We ran PBEsol on YAlBN3 in P3m1 (remark: without LO-TO splitting) and found that its top zone-centre optical mode is 1045 cm-1.

We ran MACE-MPA-0 (machine-learned potential) on CoAl in P2_13 and found that its volume is 12.1 Å³/atom.

We ran WC on MnO in R-3m (biaxial ε∥ = -1.5%, (0001) plane) and found that its magnetic moment per atom is 0.00 μB per atom.

When SnSi5 in P-3m1 is calculated with SCAN, the theoretical VBM–CBM gap is 0.00 eV.

We ran PBE on Hf2S2TeSe in P3m1 (biaxial ε∥ = +2.4%, (0001) plane) and found that its density of states within about 0.4 eV of the Fermi energy is 0.119 states/eV per atom.

We ran MACE-MPA-0 (machine-learned potential) on ordered HgSe0.8Te0.2 in I-4m2 (+2% strain along [001], no Poisson relaxation) (remark: without LO-TO splitting) and found that its top zone-centre optical mode is 151 cm-1.

We ran HSE06 on a 2D form of PtMoSe4 (remark: doubtful: this k-mesh is coarse for a metal) and found that its electron work function is 4.89 eV.

When a sheet of NbSe2 is calculated with MS2, the min. optical phonon freq. at Γ (imag. as negative) is 147.7 cm-1.

We ran PET-MAD-S 1.6 (machine-learned potential) on WMo2N3 in P-3m1 (-1.6% biaxial strain in the (0001) plane) and found that its energy relative to the unstrained structure is 8.840 meV per atom and its mean in-plane stress σ∥ (positive = tensile) is -9.376 GPa.

We ran LDA on VMoN2 in P-6m2 and found that its density of states within about 0.2 eV of the Fermi energy is 0.376 states/eV per atom and its Fermi-surface average of vF is 3.856 10⁵ m/s.

When WTi3Si2Ge2 in Pm (biaxial ε∥ = -2.4%, (001) plane) is calculated with r2SCAN, the volume is 14.9 Å³/atom.

When IrNi in Cmmm is calculated with PBEsol (remark: without LO-TO splitting), the top zone-centre optical mode is 254 cm-1.

We ran PW91 on VFeNiSi in I-4m2 (at p = 16 GPa) and found that its magnetic moment per atom is 0.00 μB per atom.

When ordered Sn0.25Si0.25Ge0.5 in Pmm2 is calculated with MACE-MPA-0 (machine-learned potential), the ΔHf is 0.07 eV per atom.

We ran MEAM (force field) on MnCoNi6 in P4/mmm and found that its volume is 11.1 Å³/atom.

When MnNiSSe in Pmc2_1 (+1% axial strain in the [100] direction) is calculated with PBEsol, the density of states within about 0.2 eV of the Fermi energy is 0.422 states/eV per atom, the degree of spin polarisation around EF is 79.14 % and the largest local spin magnetic moment μ_spin is 3.351 μ_B.